First-principles data

* (101) surface of α-cristobalite SiO2 with 4.9 Q³ silanols/nm², band of the Si-O stretch of OH bonded to Si (mixed with the motion of the slab's own bonds; one mode per cell) at the reacting site after the step O-H* + Ru(EtCp)(dmpd) → O-Ru(EtCp)* + Hdmpd (dmpd = 2,4-dimethylpentadienyl), cell covering 1.6 square nanometres: r²SCAN+rVV10 (remark: not checked against measurements; the product may have lower forms) IR band intensity per simulation cell (electric field along the surface normal) 55 km/mol
* AlN (P63mc), ordered alloy with Sb on 1 of 8 N sites, wurtzite structure, neutral Al8N7Sb cell of symmetry P3m1, in tension along [0001], other stresses relaxed: DFT-r2SCAN volumetric strain at a tensile strain of 1% 0.6 %, volumetric strain at a tensile strain of 2.5% 1.6 %, volumetric strain at a tensile strain of 5% 3.3 %, volumetric strain at a tensile strain of 7.5% 5.0 %, volumetric strain at a tensile strain of 8.8% 5.8 %, volumetric strain at a tensile strain of 9.4% 6.3 %
* ligand substitution [Hf(OH)2(H2O)6]²⁺ + HF ⇄ [HfF(OH)(H2O)5]²⁺ + 2 H2O in aqueous medium: ωB97M-V/C-PCM//B3LYP-D4 with no outer waters (remark: not checked against measurements, and ωB97M-V/SMD's mean absolute error on binding constants is 8.1 log units) log K value for the reaction at 25 °C 9.9
* an adatom of Ti on free-standing monolayer MoS2 (2H) under 4% biaxial tension: r²SCAN+rVV10 + SOC (remark: such values missed their lab check) double donor level (2+/+) above Ev -0.29 eV, double donor level (2+/+) below Ec 1.17 eV, position of the +2/+1 defect transition level relative to E_vac -6.19 eV, donor level (+/0) above Ev 0.19 eV, donor level (+/0) below Ec 0.69 eV, position of the +1/0 defect transition level relative to E_vac -5.71 eV
* interstitial O in a stack of monoclinic HfO2(001) sandwiched between Ti3AlC(001) electrodes, in HfO2 (monoclinic), d = 7.6 Å from the outer electrode plane at interface 1, 7.5x10^13 cm^-2: DFT-HSE06 (remark: one site in one model; the defect moves or rebonds away from this site; run without spin) charge state of the defect when the electrode sets the Fermi level -2 e, defect-to-electrode electron transfer (Bader charge analysis) -0.48, shortest bond length of the O atom, to Hf 2.03 angstrom, Bader partial charge of O -1.35 e
* amorphous InGaZnO4, O atom (bonded to 1 Ga and 3 Zn; to 1 Ga and 2 Zn without the defect; 3.09 Å from the defect) at interstitial H (charge -1; as H on metal; nearest metals Zn at 1.6 Å, Ga at 1.7 Å, Zn at 3.0 Å, Zn at 3.2 Å and Ga at 3.3 Å): DFT-r2SCAN (remark: not checked against measurements; a learned potential made the glass; usually not the lowest form at this charge; without the cell's charged background, about 0.2 eV higher per unit of positive charge; with the core hole its sign may differ) initial-state O 1s core-level binding energy shift relative to the O average in the defect-free film 0.29 eV, initial-state ΔBE(O 1s) vs. the same atom without the defect -0.09 eV
* Si2N2O (Cmc21), F on O's site next to N on O's site, charge 0, atom: F with 2 Si at 1.78 Å, part of the defect: HSE06 ΔSCF on r²SCAN geometries (remark: such values missed their lab check, which had only other elements) F 1s core-level binding energy shift relative to substitutional F on the O site in charge state +1 -0.70 eV
* amorphous In-Ga-Zn oxide (In:Ga:Zn = 2:1:2), Ga atom (bonded to 4 O; 3.27 Å from the defect) at interstitial H (charge -1; as a hydroxyl; nearest metals Ga at 2.3 Å, In at 2.4 Å, In at 2.6 Å, Zn at 2.7 Å and In at 2.9 Å): DFT-r2SCAN (remark: such values missed their lab check; a learned potential made the glass; metals trap two of the electrons, and in HSE06 such forms are almost never as stable as charge +1; the sign means little, as η is near 1) ⁷¹Ga QCC (C_Q) -24.7 MHz, electric field gradient asymmetry parameter 0.91
* gas-phase oxidative addition RhCp(CO) + HCl → RhHCpCl(CO): ωB97X-D3(BJ) Rh partial charge in the first reactant (Hirshfeld scheme) 0.22 e, bond distance d(Cl–H) (reactant 2, reacting bond) 1.28 angstrom, Mayer bond order of the second reactant's reacting chlorine–hydrogen bond 0.99, Hirshfeld charge of the chlorine atom in the second reactant -0.13 e
* (-111)-oriented monoclinic HfO2 after surface hydroxylation (2.3 × 10¹⁴ terminal and 2.3 × 10¹⁴ bridging OH groups/cm²), N atom (bonded to 3 C, and to Hf of the surface) of intact adsorbed NMe3, adsorption density 0.76 nm⁻²: r²SCAN+rVV10 smallest bonded N–C distance 1.47 angstrom, maximum N–C bond length 1.48 angstrom, interatomic distance of the N-Hf bond (adsorbate to substrate) 2.50 angstrom, height above the topmost non-hydrogen atom of the adsorbate-free surface 0.7 angstrom
* zircon (ZrSiO4), Ga_Zr center: r²SCAN with HSE06 band edges + a polaron self-interaction correction (remark: a charge may not be stable; this method missed its lab check on levels) no-phonon line energy for electron trapping by the defect in charge state 0 5.29 eV, lattice relaxation energy for electron capture by the 0 charge state 1.21 eV, mean energy of the phonons coupled to electron capture by a center of charge 0 72 meV, lower bound on the HR factor for electron capture at charge 0 16.9, classical barrier for nonradiative electron capture in the 0 charge state 3.42 eV, PL FWHM (300 K, electron capture, initial charge 0) 0.74 eV
* (31-40)-plane 180° domain wall of wz-CdSe, IDB* wall with one kink per 3.5 unit cells, moving by kink propagation: LDA on r²SCAN+rVV10 geometries (remark: not checked against measurements) γDW 123.3 mJ/m², activation energy per unit area for moving the entire domain wall one step 51.3 mJ/m²
* undercoordinated Si atom (two bonds to O, one to Si, one dangling) near the boundary between SiO2 and the (110) surface of Si0.75Ge0.25 strained to a Si substrate, 1.4 Å into the amorphous SiO2 from interface 1, total charge 0, reaction: Si-H → H in one of that atom's back bonds: r²SCAN + transition-state theory with a kT/h prefactor (remark: one path at one site in one model; the bonds that change differ from those named; a lower spin state wasn't relaxed; the same calculation in HSE06 missed its lab check) log10 kf (kf in s⁻¹, ZPE-corrected) at 125 °C -19.5, log10 kf (kf in s⁻¹, ZPE-corrected) at 400 °C -6.0, base-10 logarithm of the reverse rate constant (s⁻¹) including zero-point energy at 125 °C 2.4, base-10 logarithm of the reverse rate constant (s⁻¹) including zero-point energy at 400 °C 6.9
* AlMe2(OiPr) adsorbed on bare Ta(110), coverage 0.81 × 10¹⁴ cm⁻², molecular state: r²SCAN+rVV10 (remark: this method missed its lab check; counts from the monomer, though the vapour can be largely dimers; at best metastable, as a reacted form is lower in r2SCAN+rVV10) adsorption energy, defined as E(adsorbate/surface) − E(surface) − E(free adsorbate) -2.99 eV
* gas-phase dissociative ionization e⁻ + MoCp2(OMe)2 → MoCp(OMe)2 + Cp⁺ + 2 e⁻: PBE0-D3(BJ)//ωB97X-D3(BJ) (remark: not checked against measurements) thermochemical threshold Eth(0 K) 10.50 eV
* appearance of O⁺ from gaseous CCl3O under electron impact (co-products: CCl3 + 2 e⁻), parent molecule: trichloromethoxy radical: B2GP-PLYP-D3(BJ)//ωB97X-D3(BJ) (remark: not checked against measurements) thermochemical threshold Eth(0 K) 17.12 eV